Simulation summary

## orthorhombic Ga5Ni2Sr [Immm]
r2SCAN results
theoretical E_gap: 0.00 eV

## triclinic C8H5Mn2NO8 [P-1]
r²SCAN+rVV10 results
theoretical E_gap: 0.72 eV

## gamma-P3N5
HSE06 results
theoretical E_gap: 4.13 eV
experimental value: P3N5 (amorphous): optical gap = 5.1 eV (film, approximate value)

## hexagonal SnIn5Sr5 [P-6m2]
r2SCAN results
theoretical E_gap: 0.00 eV

## monoclinic TiPuTlCl6 [C2/c]
HSE06 results
theoretical E_gap: 1.66 eV

## monoclinic Er2DyCs3Te6 [C2/m]
HSE06 results
remark: 4f levels left out
theoretical E_gap: 1.89 eV

## RbCaUI6 [P-31c]
r²SCAN+U results
theoretical E_gap: 2.47 eV

## monoclinic K3NpO8 [P2_1/c]
HSE06 results
theoretical E_gap: 2.53 eV

## Y6RuSb2 [P-62m]
r²SCAN+rVV10 results
theoretical E_gap: 0.00 eV

## Heusler Rh2MnGe [Fm-3m]
r2SCAN results
theoretical E_gap: 0.00 eV

## cubic SnCo6Zr12 [Im-3]
r2SCAN results
theoretical E_gap: 0.00 eV

## monoclinic NbLuO4 [C2/m]
HSE06 results
theoretical E_gap: 4.90 eV